DFT results

AlB3N3P [Imm2] / rev-vdW-DF2 / harmonic average of the effective mass of holes over crystal directions 0.556 mₑ
BaFe2HfO6 [R3], +1% biaxial strain in the (10-10) plane / SevenNet-l3i5 (machine-learned potential) / volume per atom 13.1 Å^3/atom
tetragonal O₆Pb₂SnTi [#99], ε_[110] = -1%, uniaxial / LDA (remark: doubtful: it relaxed to a cell whose proportions differ from the given one's by over 8%) / energy difference ΔE with respect to the unstrained lattice 0.299 meV atom⁻¹ / stress along the uniaxial loading direction (positive for tension) -0.535 GPa
EuPb6F12Br2 [P-6] / PBE+U / formation energy per atom -2.69 eV atom⁻¹
trigonal BeCdClN [#156] / GLLB-SC / calculated E_gap 1.61 eV
ZrHg3 [Pm-3m] / PET-MAD-S 1.6 (machine-learned potential) / formation energy per atom -0.11 eV atom⁻¹
TlSe-type GaInSe₂ [#140], (110)-plane biaxial strain: -0.75% / GGA-PBEsol / volume per atom 24.3 Å^3/atom
orthorhombic FeGe₂ (iron digermanide) [#69] / r²SCAN (remark: doubtful: it includes the strain energy of another functional's geometry) / formation energy per atom 0.10 eV atom⁻¹
orthorhombic S₆Se₂TiW₃ [#44] / rev-vdW-DF2 / electronic density of states near the Fermi level (within about 0.4 eV) 0.309 states/eV per atom
AgNi3In2 [P-6m2] / GGA-PBEsol / formation energy per atom -0.04 eV atom⁻¹
tetragonal HfSiO₄ (hafnium(IV) silicate) [#113] / r²SCAN / conduction-band effective mass 1.60 mₑ
trigonal Cu₂Pt₃ [#164] / GGA-PBEsol / electronic density of states near the Fermi level (within about 0.2 eV) 1.317 states/eV per atom